Calculated properties

Task: estimate the r2SCAN+rVV10 shifted to the HSE06 gap result for Au1 Cl1 Cs4 H2 (P2/m, no. 10).
Answer: refractive index extrapolated to infinite wavelength 1.82, electronic contribution to the dielectric constant 3.30, refractive index at 589 nm 1.90, Δn(λ → ∞) 0.016, birefringence Δn at 589 nm 0.029 and Abbe coefficient 11

Task: estimate the r2SCAN+rVV10 shifted to the HSE06 gap result for Cs₂LiAgCl₄ (cesium lithium silver chloride) (P4mm, no. 99).
Answer: refractive index extrapolated to infinite wavelength 1.70, electronic contribution to the dielectric constant 2.87, refractive index at 589 nm 1.72, Δn(λ → ∞) 0.003, birefringence Δn at 589 nm 0.003 and Abbe coefficient 43

Q: What does r2SCAN+rVV10 shifted to the HSE06 gap give for K2VP2S7 (C2/m)?
A: The refractive index extrapolated to infinite wavelength is 2.17, the electronic contribution to the dielectric constant is 4.70, the refractive index at 589 nm is 2.38, the Δn(λ → ∞) is 0.226, the birefringence Δn at 589 nm is 0.442 and the optical absorption edge at 1 μm⁻¹ (direct transitions only) is 2.13 eV.

Task: estimate the r2SCAN shifted to the HSE06 gap result for Ge2 O8 Pa1 Tb1 (I4̄m2, no. 119).
Answer: refractive index extrapolated to infinite wavelength 1.93, electronic contribution to the dielectric constant 3.71, refractive index at 589 nm 1.96, Δn(λ → ∞) 0.081, birefringence Δn at 589 nm 0.087 and Abbe coefficient 34

Q: What does r2SCAN shifted to the HSE06 gap give for Al4 Ga2 O10 (Pnnm, no. 58)?
A: The refractive index extrapolated to infinite wavelength is 1.63, the electronic contribution to the dielectric constant is 2.67, the refractive index at 589 nm is 1.65, the Δn(λ → ∞) is 0.097, the birefringence Δn at 589 nm is 0.107 and the Abbe coefficient is 55.

Q: What does r2SCAN+rVV10 shifted to the HSE06 gap give for Bi1 Cl2 F1 (Immm, no. 71)?
A: The refractive index extrapolated to infinite wavelength is 2.03, the electronic contribution to the dielectric constant is 4.11, the refractive index at 589 nm is 2.10, the Δn(λ → ∞) is 0.384, the birefringence Δn at 589 nm is 0.435 and the Abbe coefficient is 19.

Q: What does r2SCAN+U shifted to the HSE06 gap give for perovskite yttrium chromite?
A: The refractive index extrapolated to infinite wavelength is 2.09, the electronic contribution to the dielectric constant is 4.39, the refractive index at 589 nm is 2.14, the Δn(λ → ∞) is 0.034, the birefringence Δn at 589 nm is 0.038 and the Abbe coefficient is 37.

Q: What does r2SCAN+rVV10 shifted to the HSE06 gap give for Rb2SiS3 (C2/m)?
A: The refractive index extrapolated to infinite wavelength is 1.89, the electronic contribution to the dielectric constant is 3.59, the refractive index at 589 nm is 1.94, the Δn(λ → ∞) is 0.088, the birefringence Δn at 589 nm is 0.102 and the Abbe coefficient is 26.

Task: estimate the r2SCAN+U+rVV10 shifted to the HSE06 gap result for Rb₃KMn₂Cl₈ (rubidium potassium manganese chloride) (P3̄m1, no. 164).
Answer: refractive index extrapolated to infinite wavelength 1.59, electronic contribution to the dielectric constant 2.53, refractive index at 589 nm 1.61, Δn(λ → ∞) 0.037, birefringence Δn at 589 nm 0.039 and Abbe coefficient 44

Task: estimate the r2SCAN+rVV10 shifted to the HSE06 gap result for Sr₂SnBiP (strontium tin bismuth phosphide) (P2₁/m, no. 11).
Answer: refractive index extrapolated to infinite wavelength 3.40, electronic contribution to the dielectric constant 11.6, refractive index at 589 nm 4.32, Δn(λ → ∞) 0.741, birefringence Δn at 589 nm 1.252 and optical absorption edge at 1 μm⁻¹ (direct transitions only) 1.03 eV

Q: What does r2SCAN shifted to the HSE06 gap give for O7 P2 Pb1 (P2₁, no. 4)?
A: The refractive index extrapolated to infinite wavelength is 1.73, the electronic contribution to the dielectric constant is 2.98, the refractive index at 589 nm is 1.77, the Δn(λ → ∞) is 0.069, the birefringence Δn at 589 nm is 0.087 and the Abbe coefficient is 24.

Q: What does r2SCAN+rVV10 shifted to the HSE06 gap give for Cl2 Hg1 I1 Tl1 (P2₁/m, no. 11)?
A: The refractive index extrapolated to infinite wavelength is 2.18, the electronic contribution to the dielectric constant is 4.77, the refractive index at 589 nm is 2.29, the Δn(λ → ∞) is 0.238, the birefringence Δn at 589 nm is 0.289 and the Abbe coefficient is 15.